Calculated properties

When Sc3Mg7 (C2/m) is calculated with DFT-r2SCAN, the number of 3d electrons per scandium atom in filled states is 2.2 and the DOS-weighted average of E − E_F over occupied Sc 3d states is -0.95 eV.